Calculated properties

Crystal & Space group & Case & Theory & Remark & CBM effective mass [m_e] & observed \\
\hline
rock-salt sodium fluoride & - & - & PBE & - & 0.56 & - \\
cubic boron monoarsenide & F$\bar{4}$3m, #216 & (001)-plane biaxial strain: +3% & PBEsol & - & 0.30 & - \\
AlInN$_{2}$ & R$\bar{3}$m, #166 & - & r²SCAN & - & 0.20 & - \\
gallium(III) phosphide & - & external pressure of 0.5 GPa & RPBE+D3+SOC & - & 0.31 & GaP (F-43m): electron mass = 0.25 m_e (n-type, cyclotron mass, B along [100], pulsed-field cyclotron resonance) \\
MgZnSe$_{2}$ & P3m1, #156 & - & PBE & - & 0.14 & - \\
InBPSb & R3m & +3% biaxial strain in the (0001) plane, other dimensions held & LDA+SOC & doubtful: the gap is so narrow that the bands may be inverted & 0.18 & - \\
In2AlP2As & I-4m2 & - & PBE+D3 & - & 0.07 & - \\
zinc-blende GaAs & F-43m & -1.5% uniaxial strain along [001] & PBE & - & 0.02 & unstrained GaAs (zinc blende, F-43m): electron mass = 0.067 m_e (0 K) \\
AlB$_{2}$N$_{2}$P & I$\bar{4}$m2, #119 & - & r²SCAN & - & 0.35 & - \\
lanthanum scandium oxide & P$\bar{6}$m2, #187 & - & PBEsol & - & 0.52 & - \\
zinc-blende AlAs & F-43m & at 6 GPa & r²SCAN & - & 0.30 & AlAs (zincblende, F-43m) at ambient pressure: electron mass = 0.35 m_e (300 K) \\
cubic boron monophosphide & - & [001] axis strained uniaxially by +1.6% & PBEsol & - & 0.31 & unstrained BP (zincblende, F-43m): electron mass = 0.67 m_e (300 K) \\